Compound; Space group; Case; Theory; Remark; Result
ordered Sn0.25Si0.25Ge0.5; No. 115; -; PBEsol; -; average volume per atom 25 A^3/atom
IrNi2Si6; No. 71; cell parameters taken from CoNi2Si6; PBEsol; -; "average nearest-neighbor distance 2.288 Å; average distance from the Ir site to its 8 nearest neighbors 2.391 Å"
MoNbS4; P-6m2; +2.4% biaxial strain in the (0001) plane; GFN1-xTB (tight binding); -; "density of states N(E) averaged over approximately EF ± 0.2 eV 0.782 states/eV per atom; strain energy 10.14 meV/atom; mean in-plane stress σ∥ (positive = tensile) 3.680 GPa"
AuGeSc; No. 93; -; SCAN; doubtful: it includes the strain energy of another functional's geometry; energy relative to the F-43m ordering 468.5 meV/atom
O3SbSc; No. 160; -; MACE-MPA-0 (machine-learned potential); -; K0 84 GPa
CGe11; No. 156; -; optB86b-vdW; -; density of states N(E) averaged over approximately EF ± 0.4 eV 0.087 states/eV per atom
Li3Bi; Fm-3m; at 2 GPa; WC; -; electron effective mass m* 0.35 m₀
Au3InSn4; No. 164; -; PET-MAD-S 1.6 (machine-learned potential); -; lowest zone-center optical phonon frequency (negative if imaginary) 14.51 cm^-1
B2NP; No. 160; -; PBEsol; doubtful: it includes the strain energy of another functional's geometry; E_form -0.4 eV/atom
zinc-blende SiGe; F-43m; -; PBEsol+D3(BJ); -; computed minimum direct energy gap 1.870 eV
WC-type NV; -; -; r²SCAN+rVV10; -; electronic DOS g(EF) 0.099 states/eV per atom
Al4PAs3; Amm2; +5.4% shear strain between [001] and [010]; GFN1-xTB (tight binding); without LO-TO splitting; top zone-centre optical mode 401 cm^-1
ordered Hf0.5Ti0.5Si2; No. 38; uniaxial strain ∥ [001]: -1.5%; PBE; -; "maximum first-shell bond length around hafnium 2.985 Å; mean transverse strain ε_trans 0.315 %"
Ba2TiSnO6; Amm2; -; r2SCAN; -; electron effective mass m* 0.44 m₀
MgPb; No. 51; ε_biax = +3% in the (001) plane, all other strains zero; PBEsol; without LO-TO splitting; top zone-centre optical mode 155 cm^-1
ordered Hg0.5Zn0.5Se; No. 156; +0.5% isotropic strain within the (0001) plane; r2SCAN; -; "unit-cell parameter a 4.190 Å; unit-cell edge length c 27.60 Å; theoretical density 6.711 g/cm³; average nearest-neighbor distance 2.525 Å; minimum first-shell distance around Zn 2.436 Å; maximum first-shell bond length around zinc 2.530 Å"